triclinic TaWS4 (P1)
functional: optB86b-vdW
electronic density of states near the Fermi level (within about 0.4 eV): 0.451 states/eV per atom

orthorhombic Yb2AgRu3Si4 (C222)
functional: TPSS
electronic density of states near the Fermi level (within about 0.4 eV): 0.497 states/eV per atom

monoclinic Zn2Sn2Bi3As (C2)
functional: PBEsol
electronic density of states near the Fermi level (within about 0.4 eV): 0.124 states/eV per atom
largest normal-mode wavenumber at the simulation cell's Brillouin-zone center: 228.8 cm⁻¹

orthorhombic Hf2MoPd (Cmmm)
functional: LDA
electronic density of states near the Fermi level (within about 0.4 eV): 0.691 states/eV per atom

tetragonal Ti3MoCuNi (I4/mmm)
functional: AM05
electronic density of states near the Fermi level (within about 0.4 eV): 1.128 states/eV per atom

monoclinic Ni5PtCu4Ga2 (C2/m)
functional: HSE06
remark: doubtful: it relaxed to a cell whose proportions differ from the given one's by over 8%
electronic density of states near the Fermi level (within about 0.4 eV): 0.288 states/eV per atom
E_mix (ref. Ni3Cu2Ga and Pt3Cu2Ga, both Cmmm): 17.62 meV per atom

Mn2AlPd9 (P-3m1)
functional: LDA
electronic density of states near the Fermi level (within about 0.4 eV): 0.903 states/eV per atom
electron spin polarization in an energy window around EF: 9.70 %
largest atomic spin magnetic moment: 3.721 μB

monoclinic VAu (P2/m)
functional: vdW-DF3-opt1
remark: doubtful: the cells may differ in a second way, such as a distortion that only some of them made, so their differences needn't come from the stated change
electronic density of states near the Fermi level (within about 0.4 eV): 1.103 states/eV per atom